Calculated properties

crystal, system, functional, remark, r_min(P–Ti) measured from the solute [Å], r_min(P–Al) measured from the solute [Å], r_min(P–Cu) measured from the solute [Å], site volume of the P solute from Voronoi tessellation [Å³]
P substituting for Cu at the coincidence interface of Al-terminated θ-CuAl2(001) with Ti(0001), "energetically preferred site, coverage of one solute per 1.08 nm², surface cells matched 3:15, misorientation 15°, Ti in-plane strains 0.1% and -3.6%", r2SCAN, "an idealized interface, with no sites tried inside the Ti; the partner has distorted; the host has moments that may be an artifact; the interface was relaxed in a higher electronic state", 2.41, 2.52, 2.93, 15.5